Calculated properties

Q: What does r2SCAN+rVV10 give for ferroelectric orthorhombic (Pca2_1) Hf0.5Zr0.5O2(111) sandwiched between short-circuited Pt(111) electrodes (6 cation planes thick, ordered alloy, fcc Pt strained to fit the film, abrupt single-domain model, polarization counted from cubic fluorite, with Al in place of all the outermost cations and 1/2 O removed for each outermost cation at its top interface, polarized away from the top interface, at the interface that the polarization points toward) (remark: not checked against measurements; an electrode reconstructed)?
A: The areal density of contacts between zirconium in the film and platinum in the electrode is 15.5 per nm², the shortest contact distance between film Zr and electrode Pt atoms is 2.86 angstrom and the average length of interfacial contacts between Zr atoms of the film and Pt atoms of the electrode is 3.32 angstrom.